DFT results

formula & symmetry & case & method & remark & result \\
\hline
Sr2Pd4SnSb3 & P-4m2 & neutral Sb vacancy (5-fold site), 30-atom cell, from the pure elements & PBEsol & - & defect formation enthalpy ΔHf 3.05 eV \\
Li2ZnGeS4 & Fmm2 & - & r2SCAN & doubtful: the result may have an error that comes from the set-up or the analysis & effective mass of electrons 0.35 m₀ \\